First-principles data

adatom of phosphorus on the PtSi(011) surface terminated by silicon atoms, axes b < a < c, 1.3 P atoms/nm², most stable site by rev-vdW-DF2 => max. host atom displacement 0.24 Å, energy penalty for host lattice deformation 0.35 eV
interstitial H atom beneath the Mo(111) surface, 1.9 H atoms/nm², most stable site 2.15 to 4.3 Å deep by rev-vdW-DF2 => max. host atom displacement 0.11 Å, energy penalty for host lattice deformation 0.20 eV
transition state for diffusion of N into the Si/Ti-terminated C54-TiSi2(131) surface, axes a < b < c, 1.4 N atoms/nm², between its most stable site up to 2.15 Å deep and that 2.15 to 4.3 Å deep by rev-vdW-DF2 => max. host atom displacement 0.33 Å, energy penalty for host lattice deformation 0.87 eV
interstitial oxygen just below the Co/Si-terminated (110) surface of CoSi2, the most weakly bound atom of an adsorbed layer of 4.9 O atoms/nm² (4 per cell), with the others left on the surface, most stable site up to 2.15 Å deep by rev-vdW-DF2 (remark: a whole plane shifted sideways, so it may depend on the slab's size) => maximal host-lattice displacement u_max produced jointly by all O atoms in the cell 0.73 Å, total host strain energy E_strain from all O atoms in the cell 3.58 eV
subsurface interstitial S under the Si-terminated hexagonal MoSi2(10-11) surface, 1.4 S atoms/nm², most stable site 2.15 to 4.3 Å deep by rev-vdW-DF2 (remark: metastable, as a structure with a displaced host atom lies over 1 eV lower) => max. host atom displacement 0.98 Å, energy penalty for host lattice deformation 3.75 eV
the transition state for diffusion of F into the Co/Si-terminated CoSi(100) surface, 1.3 F atoms/nm², between its most stable site up to 2.15 Å deep and that 2.15 to 4.3 Å deep by rev-vdW-DF2 (remark: the saddle leads to a state with a displaced host atom) => max. host atom displacement 0.96 Å, energy penalty for host lattice deformation 2.46 eV